Calculations on rhombohedral Pd3InSnBi [R3, rhombohedral] with LDA (remark: doubtful) yield a density of states within about 0.2 eV of the Fermi level of 0.391 states/eV per atom.